C trapped at a vacancy in Rh (space group Fm-3m) was studied in PBEsol on rescaled r2SCAN geometries (remark: not checked against measurements), where its log10 of the vacancy concentration per host atom required to trap 50% of the C at 100 °C equals -8.4, its log10 of the vacancy concentration per host atom required to trap 50% of the C at 400 °C equals -5.0 and its log10 of the vacancy concentration per host atom required to trap 50% of the C at 800 °C equals -3.4. Within r2SCAN, the symmetric Σ9 [1-10] tilt grain boundary with (221) boundary plane in fcc Al is found to have a radius of the largest empty sphere, measured to the nearest atom center of 2.22 Å. Within r2SCAN+rVV10//rev-vdW-DF2, HI(a) + O(a) → OH(a) + I(a) on Co(0001) (remark: the same calculation in rev-vdW-DF2 missed its lab check; no saddle, as the path falls straight to the products; the top lies below the separated reactants or products) is found to have an activation energy along the proposed path, from separately adsorbed reactants of -0.03 eV. Within LDA, wurtzite Al0.67Sc0.33N alloyed with Zn and Ti at 8.33% and 8.33% of the cation sites, respectively (zero external stress, random alloy modelled by one Al24Sc16Ti4Zn4N48 SQS) (remark: the same calculation in r2SCAN+rVV10 missed its lab check) is found to have a basal-plane high-frequency permittivity ε∞,11, 3 ∥ c of 6.01 and an electronic dielectric constant along [0001] of 6.51. An O atom (bonded to 2 Ga and 1 Zn; 3.44 Å from the defect) at an O vacancy (charge +2; the missing O was bonded to 2 In, 1 Ga and 1 Zn; nearest metals In at 2.3 Å, Zn at 2.5 Å, In at 3.0 Å, Ga at 3.3 Å and Ga at 3.4 Å) in a-InGaZnO4 model prepared by cooling at 270 K/ps was studied in r2SCAN (remark: such values missed their lab check; a learned potential made the glass; includes a lasting rearrangement of the glass), where its ¹⁷O quadrupolar coupling constant C_Q equals 3.92 MHz and its η (EFG) equals 0.61. Within r2SCAN, a cubic zirconium(IV) carbide(111) slab (space group Fm-3m) (relaxed 1×1 slab, thickness 16.3 Å, interlayer spacing at the cut 1.36 Å, one side Zr-terminated and the other C-terminated) (remark: may depend on the slab's thickness; r2SCAN probably overstates the clean faces' magnetism) is found to have an E_vac − EF (on the side cut with Zr outermost) of 3.7 eV and an E_vac − EF (on the side cut with C outermost) of 3.8 eV. Within r2SCAN with HSE06 band edges, the point defect S_O in B-diniobium pentoxide (space group C2/c) (occupying the 8f lattice site, whose first shell has 2 niobium atoms at 1.94 Å on average, under growth best suited to forming it, with element-referenced chemical potentials of -0.15 eV (sulfur) and -2.71 eV (oxygen)) (remark: an unsure finite-size correction; not checked against measurements) is found to have an E_f(q = +6, EF = E_VBM) of -13.26 eV. the gas-phase ion-pair formation e⁻ + ZnEt(OSiH3) → ZnEt⁺ + SiH3O⁻ + e⁻ was studied in CCSD(T)//ωB97X-D3(BJ) (remark: not checked against measurements), where its thermodynamic energy threshold E_thr at 0 K equals 8.53 eV. Within PBEsol, perovskite (CaTiO3)_8 containing 1 Ti-site Al and 1 O-site F (lowest-energy config. found, stress = 0, SG P1, pseudocubic a ≤ b ≤ c) (remark: the same calculation in r2SCAN+rVV10 missed its lab check; the cell is polar, so this may be a frozen ferroelectric's response) is found to have an a-axis soft-mode frequency of 93 cm-1, a polar soft-mode frequency ωSM along b of 80 cm-1, a soft-mode frequency ωs in the c direction of 80 cm-1, a soft-mode fraction of the ionic dielectric constant along a of 0.20, a soft-mode fraction of the ionic dielectric constant along b of 0.29 and a fraction of the c-axis ionic permittivity due to the soft mode of 0.13. the gas-phase dissociative ionization e⁻ + Al(CH2tBu)Cl2 → Al(CH2tBu)Cl⁺ + Cl + 2 e⁻ was studied in PBE0-D3(BJ)//ωB97X-D3(BJ) (remark: not checked against measurements), where its thermodynamic energy threshold E_thr at 0 K equals 11.36 eV. a shorted capacitor of wurtzite AlN (0001) between Rh(111) electrodes (8 cation planes thick, fcc Rh strained to fit the film, abrupt single-domain model) was studied in TASK on r2SCAN+rVV10 geometries (remark: not checked against measurements), where its Ez in the film (+z along the out-of-plane polarization) equals -0.6 MV/cm. Within transition-state theory on rev-vdW-DF2//r2SCAN+rVV10, the reaction [CH3O3S]* + Hf(NMe2)4 → NMe2* + [CH3O3S]Hf(NMe2)3* (Hf(NMe2)4 = tetrakis(dimethylamido)hafnium) at a full inhibitor layer of methanesulfonic acid (bound by MeSO3H → CH3SO3* + ½ H2; 5.7 per nm²), less one molecule per cell, on bare Ru(0001) (1.57 nm² cell, gas at 10 Pa) (remark: not checked against measurements; a chelated product may be lower; with estimated vibrations) is found to have a common logarithm of the net per-site reaction rate in s⁻¹ at 150 °C, competition from other reactions ignored of -19.4, a common logarithm of the net per-site reaction rate in s⁻¹ at 250 °C, competition from other reactions ignored of -17.0 and a common logarithm of the net per-site reaction rate in s⁻¹ at 350 °C, competition from other reactions ignored of -15.3. Within transition-state theory on r2SCAN-D4//PBE0-D3(BJ) with Lindemann falloff, the gas-phase reaction Al(N(CH3)2)2(hfac) → Al(CH3NCH2)(hfac) + HN(CH3)2 (hfac: hexafluoroacetylacetonate) (remark: the same calculation in ωB97M-V missed its lab check on main-group rates; the saddle lies below the separated products) is found to have a log10(k/s⁻¹) at 300 °C and 100 Pa N2 of -7.3. the reactant complex of the gas-phase reaction HfI4 + Si(OCH3)(OSiH3)3 → Hf(CH3O)I3 + SiI(OSiH3)3 (singlet; second reactant: a molecular model of a methoxy group; surface modeled: silica) was studied in ωB97X-D3(BJ), where its r_Si–I (bond formed during the reaction) equals 3.76 Å and its Si-I MBO (bond formed on reaction) equals 0.00. The reaction O-[C3H9Si]* + MoO2Cl2 → O-MoOCl2(O[C3H9Si])* at a full inhibitor layer of (dimethylamino)trimethylsilane (bound by SiMe3(NMe2) + H* → SiC3H9* + C2H7N; 2.8 per nm²) on a-SiO2 with a surface OH coverage of 4.1 per nm² (surface cell area 1.45 nm²) was studied in ωB97M-V//r2SCAN+rVV10 (remark: not checked against measurements; an unconfirmed saddle; one patch of a glass that a learned potential made; the slab has a lower form), where its apparent activation energy relative to the separated reactants equals 0.96 eV and its Ea from the adsorbed state equals 1.44 eV. An In atom (with a share of the trapped electrons; neighbours O at 2.16, 2.18, 2.18 and 2.59 Å; nearest metal Zn at 3.03 Å; 2.01 Å from the defect) at an O vacancy (charge 0; the missing O was bonded to 2 In and 1 Zn; nearest metals In at 2.0 Å, Zn at 2.1 Å, In at 2.6 Å, In at 2.7 Å and Ga at 3.4 Å) in amorphous In-Ga-Zn-O (In:Ga:Zn = 3:1:1) was studied in LAK on r2SCAN geometries (remark: such values missed their lab check, which had only other elements; a learned potential made the glass; it may ionize in a larger cell), where its ¹¹⁵In NMR quadrupolar coupling parameter C_Q equals 159 MHz and its η (EFG) equals 0.70.